First-principles data

Calculations on a defect pair of a vacant N site and an Al atom occupying a Si lattice site in β-Si₃N₄ (space group P6₃/m) (in its lowest form at each charge) with DFT-HSE06 (remark: not checked against measurements) yield a relaxation volume (charge +2, Fermi level at the valence band top) of 9.7 Å³, a relaxation volume (charge +2, Fermi level at the conduction band bottom) of 14.1 Å³, a slope of the formation energy with tensile biaxial strain in the (001) plane (charge +2, Fermi level at the valence band top) of -341 meV/%, a slope of the formation energy with tensile strain under uniaxial stress along [100] (charge +2, Fermi level at the valence band top, minimum over orientations) of -134 meV/% and a slope of the formation energy with tensile strain under uniaxial stress along [100] (charge +2, Fermi level at the valence band top, maximum over orientations) of -68 meV/%.

With r2SCAN+rVV10//rev-vdW-DF2, we obtain for Al/Sc-terminated Al₃Sc(111) with adsorbed Sc(CH₃)Cl₂ (remark: the same calculation in rev-vdW-DF2 missed its lab check) a formation energy (against Sc(s), CH4(g), HCl(g) and H2(g)) of -4.96 eV.